Simulation summary

formula  symmetry  method  average nearest-neighbor distance around Ag (CN = 3) [angstrom]  average nearest-neighbor distance around Li (CN = 3) [angstrom]
LiAgCO3  P21  PBEsol  2.286  1.949